First-principles data

- BeS2 (#205): r2SCAN formation enthalpy -0.51 eV/atom
- AgGa2SbS2 (Cmc21): r2SCAN formation enthalpy -0.43 eV/atom
- CsBaSb (#62): r2SCAN+rVV10 formation enthalpy -1.02 eV/atom
- fluorite-type CoSi2: revTPSS formation enthalpy -0.55 eV/atom [expt.: formation enthalpy -102.9 kJ/mol]
- LuBiB15C11N15H26Te3 (P1): r2SCAN+rVV10 formation enthalpy -0.74 eV/atom
- Mg2HfN2 (R-3m): r2SCAN+rVV10 formation enthalpy -1.29 eV/atom
- Rb2Li2HgCdS4 (#115): r2SCAN formation enthalpy -1.13 eV/atom
- CdSiSb2 (I-42d): r2SCAN formation enthalpy 0.01 eV/atom